We ran HSE06 on Co4CdInGe4 [C2/m] (remark: doubtful: the cell and its end members may not have kept one structure) and found that its Co2CdGe2–Co2InGe2 mixing energy (P-3m1 endmembers as reference) is -1.924 meV per atom.